MgNbCo2, (110)-oriented film, thickness t ≈ 9 Å / PBEsol / density of states within about 0.2 eV of the Fermi level: 0.604 states/eV per atom / largest spin moment on one atom: 0.000 μB